Calculated properties

Crystal & Space group & Method & Computed energy gap [eV] \\
\hline
CrFeBe4 & No. 216 & HSE06 & 0.00 \\